When a substitutional Mg impurity at the Ge site in BGO (Bi4Ge3O12) (site fraction 1/6) is calculated with r2SCAN+D3(BJ)-ATM, the net spin moment of the cell is 2 μB and the largest spin moment on one atom is 0.145 μB.
When Pt5Se7STe2 (P-1, #2) (well-separated dopants) is calculated with vdW-DF2, the density of states within about 0.4 eV of the Fermi level is 0.278 states/eV per atom.
We ran PBEsol on the AuGa (110) surface (Pnma, #62) (4.7-Å-thick slab) and found that its work function is 4.56 eV.
When the NbGa (001) surface (I41/amd, #141) (19.7-Å-thick slab) is calculated with PBEsol, the calculated band gap is 0.00 eV.
When the Rh3Pt (0001) surface (P63/mmc, #194) (8.8-Å-thick slab) is calculated with HISS (remark: doubtful: it includes the strain energy of another functional's geometry), the surface energy is 1.87 J/m2.
When a neutral vacancy on the Mg sublattice (site 1 of 2) in MgSnSb (P1, #1) (24-atom cell, μi = μi(pure element)) is calculated with SevenNet-0 (machine-learned potential) (remark: doubtful), the formation energy is 1.39 eV.
When a substitutional H impurity at the N site (next to 2 W and 3 Zr) in ZrWN2 (P-6m2, #187) (site fraction 1/16) is calculated with HISS, the density of states within about 0.4 eV of the Fermi level is 0.264 states/eV per atom.
When Fe substituting for W in TiNbWAl5 (P4/mmm) (1 in 4) is calculated with r2SCAN+rVV10, the density of states within about 0.4 eV of the Fermi level is 0.431 states/eV per atom, the spin polarisation near the Fermi level is -1.44 %, the net spin moment of the cell is 3.959 μB and the largest spin moment on one atom is 3.025 μB.
When Ca3Ni2O6 (I4/mmm, #139) is calculated with PBEsol+DMFT, the largest lasting moment of a d shell in the paramagnet is 0.864 μB, the largest instantaneous moment of a d shell is 1.401 μB and the mass enhancement of the quasiparticles is 3.264.
When a neutral vacancy on the S sublattice (site 6 of 6) in Cd4Zn3S6Se (R3m, #160) (42-atom cell, μi = μi(pure element)) is calculated with optPBE-vdW (remark: doubtful: it includes the strain energy of another functional's geometry), the formation energy is 2.29 eV.
When a substitutional Si impurity at the Ge site in SrMg6Ge2 (P4/mmm, #123) (site fraction 1/8) is calculated with PBEsol, the density of states within about 0.4 eV of the Fermi level is 0.359 states/eV per atom.
We ran HSEsol on the monoclinic Cu2SiS3 (010) surface (Cc, #9) (16.6-Å-thick slab) and found that its ionization potential is 6.08 eV.
When a substitutional Pd impurity at the Au site (next to 10 Au and 2 Cr) in CrAu8 (I4/mmm, #139) (site fraction 1/24) is calculated with PBEsol, the density of states within about 0.4 eV of the Fermi level is 0.419 states/eV per atom, the spin polarisation near the Fermi level is 21.31 % and the largest spin moment on one atom is 3.714 μB.
We ran r2SCAN on an atomically thin sheet of ordered Zr0.75Ti0.25Se2 (R-3m, #166) (2 monolayers) and found that its electron affinity is 5.42 eV.
When Zn substituting for Au in CsCl-type CsAu (Pm-3m) (1 in 16) is calculated with rev-vdW-DF2 (remark: doubtful: it includes the strain energy of another functional's geometry), the substitution energy is 1.00 eV.
We ran HSE06 on the C14 TiZn2 (10-10) surface (4.3-Å-thick slab) (remark: doubtful: it includes the strain energy of another functional's geometry) and found that its surface energy is 1.62 J/m2.